KTi2Se3 (P-3m1) | a learned potential, on a structure that the potential relaxed and DFT didn't | volume of the MLFF-optimized structure without DFT optimization 21.44 Å³ per atom | MLIP formation energy (MLIP-relaxed structure, no DFT relaxation) -1.263 eV per atom | MLIP energy above competing phases (MLIP-relaxed structure, no DFT relaxation) 97 meV atom⁻¹
Pt8In2Si (P4/mmm) | DFT (r2SCAN) | enthalpy of formation -0.54 eV per atom
RbLi2YF6 (Pmma) | DFT (r2SCAN) | volume 12.6 Å³ per atom
AgBaYTe3 (Cmcm) | DFT (r2SCAN) | calculated E_gap 1.09 eV
ScPdCuGa (F-43m) | DFT (r2SCAN) | density 7.73 g cm⁻³ | cohesive energy 4.33 eV per atom | density of states at the Fermi level 0.478 per eV per atom
BiCdSbO6 (P312) | r2SCAN+rVV10 | enthalpy of formation -1.30 eV per atom
Ni3ZnGa2 (P-3m1) | DFT (r2SCAN) | shear modulus of elasticity 46 GPa | modulus of elasticity in tension 128 GPa
RbCoCrCl6 (Cm) | r2SCAN+U | maximum on-site magnetic moment 2.83 μB | Js 0.32 T | energy gain of the FM state over the most stable alternative spin configuration 13 meV per magnetic atom
LaICl3 (P21/m) | hybrid DFT (HSE06) | calculated E_gap 2.10 eV
CaRuRh2Si2 (Imma) | DFT (r2SCAN) | volume 15.9 Å³ per atom
Sr2CrRuO5 (I4mm) | DFT (r2SCAN) | enthalpy of formation -2.23 eV per atom
Ge2RuI6 (C2/m) | DFT (r2SCAN) | total magnetic moment per atom 0.00 μB/atom
triclinic CaGe2O5, gap: G0W0, wavelength: 589, thickness: 500 | DFT (r2SCAN) | calculated Kane energy at the minimum direct band gap 0.00 eV
Tl4CaTe3 (I4/mcm) | r2SCAN+rVV10 | incompressibility 33 GPa
Rb2CuBi (Cmcm) | HSEsol | calculated E_gap 1.24 eV
Cs2KCeI6 (I4/m) | r2SCAN+U (remark: the magnetic order is undecided) | maximum on-site magnetic moment 1.03 μB | Js 0.02 T | energy gain of the FM state over the most stable alternative spin configuration 0.0 meV per magnetic atom